Task: estimate the r2SCAN result for Si22.1B11Al2.5O64.4 glass (remark: a learned potential made the glass).
Answer: ε_s 3.806

Task: estimate the r2SCAN result for non-crystalline cobalt-niobium-iron (65 at.% Co, 20 at.% Nb and 15 at.% Fe) (remark: a learned potential made the glass; some cells are partly ordered).
Answer: harmonic specific heat at 500 K 0.372 J/g·K and harmonic specific heat at 600 K 0.375 J/g·K

Task: estimate the r2SCAN result for Si22.4Al9.4Y4.3O60.7N3.2 glass (remark: a learned potential made the glass).
Answer: energy of formation (E_form) -2.947 eV per atom

Task: estimate the r²SCAN+rVV10 result for TiO2-doped SiO2 glass (11 mol% TiO2) (remark: a learned potential made the glass; this method failed its lab check; its conductivities tend to be low).
Answer: thermal conductivity (Allen-Feldman, 600 K) 1.09 W/(m·K)

Q: What does r2SCAN give for Sn_Si in La2Si2O7 glass (site-averaged, E_F at VBM, referenced to α-Sn (grey) and elemental Si) (remark: the same calculation in HSE06 failed its lab check; a learned potential made the glass)?
A: The ΔH_f of the defect, charge state +1 is 4.66 eV, the ΔH_f of the defect, charge state 0 is 4.94 eV, the ΔH_f of the defect, charge state -1 is 8.00 eV and the ΔH_f of the defect, charge state -2 is 10.18 eV.

Task: estimate the r²SCAN+rVV10 result for Al25.8Hf10.2La1.9O62 glass (remark: a learned potential made the glass; this method failed its lab check; its conductivities tend to be low).
Answer: thermal conductivity (Allen-Feldman, 100 K) 0.402 W/(m·K), thermal conductivity (Allen-Feldman, 150 K) 0.617 W/(m·K), thermal conductivity (Allen-Feldman, 200 K) 0.787 W/(m·K), thermal conductivity (Allen-Feldman, 250 K) 0.916 W/(m·K), thermal conductivity (Allen-Feldman, 400 K) 1.13 W/(m·K) and thermal conductivity (Allen-Feldman, 500 K) 1.20 W/(m·K)

Task: estimate the HSE06 result for interstitial Ag in amorphous Al2O3 (mean over sites) (remark: this method missed its lab check; a learned potential made the glass; only 3 of 6 sites gave a value).
Answer: vertical (Franck–Condon) +3 → +2 transition level above the VBM 1.01 eV and vertical (Franck–Condon) +3 → +2 transition level below the CBM 4.36 eV

Q: What does r²SCAN+rVV10 give for antimony-sulfur glass (32 at.% Sb and 68 at.% S) (remark: a learned potential made the glass)?
A: The site-averaged S Born charge is -1.61 e and the site-averaged Sb Born charge is 3.42 e.

Task: estimate the r²SCAN+rVV10 result for Sn16.5Zr8.4Al6In4.2O65 glass (remark: a learned potential made the glass).
Answer: mass per unit volume 5.867 g/cm³, tensile modulus 130.663 GPa, average coordination number of the cations 5.802, bond length (mean) 2.061 Å and formation energy relative to the pure elements -2.447 eV per atom

Task: estimate the r²SCAN+rVV10 result for B24Al16O60 glass (remark: a learned potential made the glass).
Answer: harmonic specific heat at 500 K 1.13 J/g·K and harmonic specific heat at 600 K 1.22 J/g·K

Q: What does r²SCAN+rVV10 give for an amorphous solid of 80.0% TeO2, 10.0% Li2O, 10.0% Nb2O5 by moles (remark: a learned potential made the glass)?
A: The volumetric mass density is 5.05 g/cm³.

Task: estimate the r²SCAN+rVV10 result for Hf22.7Ta5.2Si4.5O67.5 glass (remark: a learned potential made the glass).
Answer: k_min(300 K) in the Cahill-Pohl model 0.92 W/(m·K), κ_min (Cahill-Pohl, high-T limit) 1.0 W/(m·K), longitudinal speed of sound 4.74 km/s and v_T 2.56 km/s